Simulation summary

## wurtzite gallium mononitride, complex formed by Mg substituting for Ga and In substituting for Ga, charge 0, spin 1/2, about C1 symmetry, nucleus: Ga with 4 N at 1.91 to 1.96 Å, 1.91 Å from the atom with the most spin, the highest in isotropic coupling's size of 3 such
PBEsol on HSE06 geometries results
remark: may not be the lowest state of this charge; the cell is far too small for this state; not a gapped ground state in this method; sensitive to the k-mesh
⁶⁹Ga quadrupole coupling constant: -11.3 MHz
spin density integrated over the atom's Voronoi cell: 0.000 electrons